| Formula | Symmetry | System | Theory | Remark | Defect formation enthalpy ΔHf [eV] |
|---|---|---|---|---|---|
| CuI | - | neutral I-on-Cu antisite in a sheet, 36-atom cell, I-rich | DFT (LDA) | doubtful: it includes the strain energy of another functional's geometry | -0.35 |
| Ni7 V6 | #166 | neutral Ni vacancy (6-fold site), 52-atom cell, Ni-rich | MACE-MPA-0 (machine-learned potential) | - | 1.16 |
| C1 O4 Ti8 | #115 | neutral Ti self-interstitial, 26-atom cell, from the pure elements | PET-OMat-S (machine-learned potential) | - | 5.49 |
| Au1 Ba2 Sr6 | #225 | neutral Sr vacancy, 36-atom cell, from the pure elements | MACE-MPA-0 (machine-learned potential) | - | 1.11 |
| Al2 Rh1 Ru2 Ta1 | #99 | neutral Ta vacancy (8-fold site), 48-atom cell, from the pure elements | GAM | doubtful: it includes the strain energy of another functional's geometry | 4.65 |
| ordered Ta0.5Nb0.5P | #7 | neutral Ta antisite on the P site (site 2 of 2), 32-atom cell, from the pure elements | DFT-PBEsol | - | 5.67 |
| Al1 Pt5 Sn1 | #123 | neutral Pt self-interstitial, 28-atom cell, from the pure elements | SG4 | - | 0.12 |
| CaMg2Ti2O7 | Imm2 | neutral Ti interstitial, 24-atom cell, from the pure elements | DFT-PBEsol | - | 0.96 |
| Mo2CuAl9 | P312 | neutral Cu-on-Mo antisite (next to 9 Al and 3 Cu), 36-atom cell, from the pure elements | hybrid DFT (HSE06) | doubtful: it includes the strain energy of another functional's geometry | -0.09 |
| Hf2 N5 Ti2 V1 | #166 | neutral vanadium vacancy, 40-atom cell, from the pure elements | DFT-PBEsol | doubtful | 2.04 |
| Co1 Ni5 Si6 | #25 | neutral Si vacancy (site 4 of 6), 48-atom cell, from the pure elements | r2SCAN+rVV10 | doubtful: it includes the strain energy of another functional's geometry | 1.81 |
| Ca1 Sb1 Sn2 | #123 | neutral O in an interstitial position, 32-atom cell, from the pure elements | BLYP | doubtful: it includes the strain energy of another functional's geometry | -2.04 |
| Ag1 Al1 Au2 | #123 | neutral Al antisite on the Au site, 32-atom cell, from the pure elements | hybrid DFT (HSE06) | doubtful: it includes the strain energy of another functional's geometry | 0.35 |
| Al4N3P | Cmc21 | neutral N vacancy (site 2 of 2), 48-atom cell, from the pure elements | DFT (r2SCAN) | - | 4.82 |
| Be1 O6 V2 | #5 | neutral vanadium self-interstitial, 36-atom cell, from the pure elements | DFT (r2SCAN) | - | -3.11 |
| ordered Ge0.25Si0.75 | #157 | neutral Ge vacancy (site 1 of 2), 72-atom cell, Si-rich | hybrid DFT (HSE06) | doubtful: it includes the strain energy of another functional's geometry | 4.27 |
| ordered Hf0.75Zr0.25Sb0.5As0.5 | #156 | neutral As vacancy (next to 3 Hf and 3 Zr), 32-atom cell, from the pure elements | hybrid DFT (HSE06) | doubtful: it includes the strain energy of another functional's geometry | 4.74 |
| Y2AuCu4Ga3 | P-4m2 | neutral Cu vacancy (site 1 of 3), 30-atom cell, from the pure elements | DFT (r2SCAN) | - | 0.85 |
| C4 Co1 Cs1 O4 | #82 | neutral Co vacancy, 40-atom cell, from the pure elements | MS1 | doubtful: it includes the strain energy of another functional's geometry | 4.65 |
| Ca5 H1 P3 | #193 | neutral P vacancy, 36-atom cell, from the pure elements | DFT-PBEsol | - | 4.00 |
| Mo1 Ti5 | #2 | neutral Mo vacancy, 36-atom cell, Mo-rich | DFT-PBEsol | - | 2.42 |
| Pt1 S2 Se8 Sn4 | #156 | neutral Sn antisite on the S site (next to 3 Pt), 45-atom cell, from the pure elements | DFT (r2SCAN) | doubtful: it includes the strain energy of another functional's geometry | 0.64 |
| Ge6 S3 Se1 Te2 | #6 | neutral Ge vacancy (site 5 of 6), 24-atom cell, from the pure elements | hybrid DFT (HSE06) | doubtful: it includes the strain energy of another functional's geometry | -0.02 |
| ordered Ge0.625Si0.375 | #6 | neutral Si vacancy (site 2 of 3), 32-atom cell, Ge-rich | DFT (r2SCAN) | - | 3.14 |
| Ba4 Ge1 P1 | #123 | neutral P vacancy, 24-atom cell, from the pure elements | DFT (r2SCAN) | - | 3.58 |
| Ag1 Au1 In1 | #107 | neutral Ag antisite on the Au site, 27-atom cell, from the pure elements | DFT (r2SCAN) | - | 0.32 |
| Be2 Cs1 I5 | #5 | neutral Cs vacancy, 32-atom cell, from the pure elements | hybrid DFT (HSE06) | doubtful: it includes the strain energy of another functional's geometry | 4.82 |
| Sc5Rh2Au | Fmmm | neutral Au interstitial, 32-atom cell, from the pure elements | hybrid DFT (HSE06) | doubtful: it includes the strain energy of another functional's geometry | 0.48 |
| O1 Zr2 | #162 | neutral O vacancy (site 2 of 2), 27-atom cell, Zr-rich | DFT (r2SCAN) | - | -0.17 |
| Cs2 Ni3 S4 | #69 | neutral S antisite on the Ni site (site 2 of 2), 36-atom cell, from the pure elements | r2SCAN+rVV10 | - | 2.16 |
| ordered Ta0.5Nb0.5Ru2Co | #123 | neutral Ta antisite on the Nb site, 32-atom cell, from the pure elements | DFT-PBEsol | - | -0.21 |
| La2 Mg1 Rh4 Si3 | #115 | neutral La self-interstitial, 30-atom cell, from the pure elements | PET-OMat-S (machine-learned potential) | - | 3.49 |